DFT results

[r2SCAN] Al2Ge2Y (01-11) in P-3m1: surface energy = 0.77 J/m²